compound, space group, system, theory, remark, result
gas-phase ion-pair formation e⁻ + SiCl2(NMe2)2 → SiCl2(NMe2)⁻ + NMe2⁺ (rearranged) + e⁻, -, -, B2GP-PLYP-D3(BJ)//ωB97X-D3(BJ), not checked against measurements, thermodynamic energy threshold E_thr at 0 K 7.70 eV
aqueous cleavage of the Si-C bond of Si(OH)2-CH2 in the ring Si(OH)2CH2(SiH2CH2) (a cluster model of SiC or SiCO) by F⁻, -, "plus 3 explicit H2O, etchant conc. 1 M, proceeding associatively", ωB97M-V/SMD//B3LYP-D4, this method missed its lab check, gas-phase electronic energy term in the Gibbs free energy barrier ΔG‡ at 25 °C -99.2 kJ mol⁻¹; continuum solvation contribution to the Gibbs energy of activation at 25 °C 89.9 kJ mol⁻¹; ZPE correction to the activation free energy at 25 °C 14.6 kJ mol⁻¹; thermal enthalpy contribution to ΔG‡ at 25 °C -5.2 kJ mol⁻¹; activation entropy term −TΔS‡ at 25 °C 67.8 kJ mol⁻¹
non-crystalline In–Ga–Zn oxide with [In]:[Ga]:[Zn] = 2:1:3, -, "O atom (bonded to 2 In, 1 Ga and 1 Zn; 3.60 Å from the defect) at an O vacancy holding two H (charge 0; as two H on metals; the missing O was bonded to 4 In; nearest metals In at 2.2 Å, In at 2.3 Å, In at 2.4 Å, In at 2.8 Å and Zn at 3.0 Å)", r²SCAN, such values missed their lab check; a learned potential made the glass, oxygen-17 quadrupolar coupling C_Q -2.95 MHz; EFG tensor asymmetry 0.45
"4H-SiC(000-1), with one H on each top C atom", -, "etch step (*Si)3CH + NF2(g) → (*Si)3C• + NHF2(g) (NF2• taking H), 0.98 nm² cell", transition-state theory on HSE06-D3(BJ)//r2SCAN+rVV10, this method missed its lab check on barriers; on the hexagonally stacked one of this polytype's two terraces; semilocal DFT tends to lower or remove radicals' barriers; the products lie above the transition state, "log10 reaction rate (s⁻¹ per free site, from gas, 1 Torr, 25 °C) -9.9; log10 reaction rate (s⁻¹ per free site, from gas, 1 Torr, 250 °C) -4.5; log10 reaction rate (s⁻¹ per free site, from gas, 1 Torr, 600 °C) -1.5"
reaction Co(tmeda)Cl2* → Co(CH3N(CH2)CH2CH2N(CH3)CH3)Cl2* + H* on Si-terminated CoSi2(111) precovered with 2.7 N(CH3)2 per nm², -, "1.49 nm² cell, tmeda: tetramethylethylenediamine", harmonic transition-state theory on r2SCAN+rVV10//rev-vdW-DF2, "the same calculation in rev-vdW-DF2 missed its lab check on clean surfaces' barriers; may be too fast, as any rise to the separated fragments isn't counted; further bonds break past the saddle", decadic logarithm of the reactive sticking coefficient at 300 °C in the absence of blocking by the layer -9.2
amorphous Ga-Zn oxide (Ga:Zn = 1:5), -, "Zn atom (bonded to 4 O at 1.96 to 2.06 Å) (the 3rd highest in coupling of 3 such), defect-free, quenched sample 4", r2SCAN with semicore states, such values missed their lab check; a learned potential made the glass, C_Q(⁶⁷Zn) 13.1 MHz
monoclinic zirconia, "P2_1/c, no. 14", "La(Zr)-Ti(Zr), charge 0, spin 1/2, about C1 symmetry, nucleus: Zr with 7 O at 2.02 to 2.36 Å, 2.18 Å from the atom with the most spin", PBEsol on HSE06 geometries, "a lower, rearranged state exists; the isotropic part is numerically unsure by about 3 MHz; the isotropic part lacks core polarization", ⁹¹Zr isotropic hyperfine coupling constant 9.36 MHz
zinc-blende GaAs, F-43m, "Bi on Ga's site, net spin 1 μB at charge +1 and 0 μB at charge 0", r²SCAN, "such barriers missed their lab check, and real ones can be far lower", "Eb,n (classical, CC diagram, q = +1 before capture) 0.26 eV; ΔEb for e⁻ capture (Marcus), initial charge state +1 0.27 eV; classical barrier for hole capture at charge state 0 (configuration-coordinate diagram) 0.60 eV; Marcus-theory energy barrier to hole capture, initial charge 0 0.53 eV"